Simulation summary

DFT (LDA) predicts that orthorhombic Ta2ZrSi6 (C222, orthorhombic) has a V/N of 14.6 Å³ per atom.

DFT (PBEsol) gives B3N2P (I-4m2) a V/N of 7.6 Å³ per atom.

PET-MAD-S 1.6 (machine-learned potential) gives Sn6Se2Te3S (C2) (remark: doubtful: the cells may differ in a second way, such as a distortion that only some of them made, so their differences needn't come from the stated change) a V/N of 30.2 Å³ per atom.

DFT (r2SCAN) predicts that tetragonal Pd2AuAl (P4/mmm, tetragonal) has a V/N of 15.1 Å³ per atom.

hybrid DFT (HSE06) predicts that orthorhombic Hf2Mo2C3N (Pmmm, orthorhombic) has a V/N of 11.3 Å³ per atom.

DFT (PBEsol) gives tetragonal CoAg5 (P4/mmm, tetragonal) a V/N of 15.7 Å³ per atom.

r²SCAN+SOC gives tetragonal ScPt6Cu (P4/mmm, tetragonal) a V/N of 15.1 Å³ per atom.

DFT (PBEsol) predicts that SnGe2SeS2 (Cm) has a V/N of 21.6 Å³ per atom.